First-principles data

According to vdW-DF-cx, the (11-20) surface of Zr4C3P in R-3m (5.1 Å film) (remark: doubtful: it includes the strain energy of another functional's geometry) has a specific surface energy of 3.18 J/m^2. According to SG4, the (100) surface of Pd7In in I4/mmm (3.9 Å film) (remark: doubtful: it includes the strain energy of another functional's geometry) has a specific surface energy of 1.83 J/m^2. According to hybrid DFT (HSE06), a (001)-oriented surface of monoclinic FePt$_2$Ni$_6$ in C2/m (14.4 Å film) (remark: doubtful: it includes the strain energy of another functional's geometry) has a specific surface energy of 1.73 J/m^2. According to EAM (force field), the (110) surface of Fe2PtPdNi2 in P4/mmm (7.4 Å film) has a specific surface energy of 2.02 J/m^2. According to vdW-DF-cx, a (100)-oriented surface of monoclinic Ga$_5$Al$_7$ in C2/m (6.6 Å film) (remark: doubtful: it includes the strain energy of another functional's geometry) has a specific surface energy of 0.83 J/m^2. At the DFT (r2SCAN) level, a (100)-oriented surface of tetragonal MoRh$_2$Cu in I4/mmm (3.8 Å film) shows a specific surface energy of 2.57 J/m^2. According to PET-OMAD-S (machine-learned potential), a (110)-oriented surface of tetragonal InBi in I4/m (8.5 Å film) has a specific surface energy of 0.37 J/m^2. According to DFT-PBEsol, the (100) surface of CsRb4F5 in C2/m (11.6 Å film) has a specific surface energy of 0.44 J/m^2. According to DFT-PBEsol, a (110)-oriented surface of tetragonal Y$_4$PtIn$_3$ in P4/mmm (10.0 Å film) has a specific surface energy of 1.02 J/m^2. At the DFT (LDA) level, a (010)-oriented surface of monoclinic Cu$_2$SiTe$_3$ in Cc (12.5 Å film) (remark: doubtful: it includes the strain energy of another functional's geometry) shows a specific surface energy of 0.50 J/m^2. According to DFT-PBEsol, a (110)-oriented surface of cubic Pd$_2$ZnIn in Fm$\bar{3}$m (8.9 Å film) has a specific surface energy of 1.14 J/m^2. According to DFT (LDA), a (100)-oriented surface of monoclinic CaYAgS$_3$ in P2$_1$/m (7.3 Å film) (remark: doubtful: it includes the strain energy of another functional's geometry) has a specific surface energy of 1.06 J/m^2. At the PET-OMat-S (machine-learned potential) level, a (11$\bar{2}$0)-oriented surface of hexagonal NaFeH$_3$ in P6$_3$/mmc (10.0 Å film) shows a specific surface energy of 0.33 J/m^2. According to mBEEF, a (11$\bar{2}$0)-oriented surface of trigonal SrCa$_2$N$_2$ in P$\bar{3}$m1 (5.9 Å film) (remark: doubtful: it includes the strain energy of another functional's geometry) has a specific surface energy of 1.15 J/m^2. According to hybrid DFT (HSE06), a (110)-oriented surface of tetragonal IrRh$_4$In$_5$ in P4/mmm (8.8 Å film) (remark: doubtful: it includes the strain energy of another functional's geometry) has a specific surface energy of 1.39 J/m^2. At the MACE-MPA-0 (machine-learned potential) level, a (11$\bar{2}$0)-oriented surface of rhombohedral Mg$_2$YCu$_2$Ge$_2$ in R$\bar{3}$m (8.4 Å film) shows a specific surface energy of 1.03 J/m^2.